formula, space group, case, method, result
single Sb atom on a freestanding 1L graphene sheet with no defects, -, at its landing site, r²SCAN+rVV10, Bader charge of Sb 0.02 e; Hirshfeld moment of Sb 2.87 μB; net spin moment 3 μB; shortest Sb-C distance 3.89 Å
β-silicon nitride, -, "Sb-on-Si substitution (Sb_{Si}), charge -1, atom: Sb with 4 N at 2.04 to 2.53 Å, part of the defect", DFT-r2SCAN, Bader charge of Sb (ground state) 1.66 e
single Sb atom on freestanding h-BN monolayer with a 21.8° tilt grain boundary of pentagon-heptagon (5-7) pairs containing N-N bonds, -, adsorbed state for incidence from below, r²SCAN+rVV10, Bader charge of Sb 1.13 e; Hirshfeld moment of Sb 0.80 μB; net spin moment 1 μB; shortest Sb-N distance 2.02 Å
ruthenium metal (Ru), Fm-3m, substitutional Sb on the Ru site at the (111) intrinsic stacking fault, r²SCAN (VASP), Bader charge of Sb (on the site nearest the fault plane) 0.4 e; shortest Sb-Ru distance (on the site nearest the fault plane) 2.725 Å; displacement of Sb off its site (on the site nearest the fault plane) 0.07 Å; Bader charge of Sb (far from the fault) 0.4 e; shortest Sb-Ru distance (far from the fault) 2.760 Å; displacement of Sb off its site (far from the fault) 0.00 Å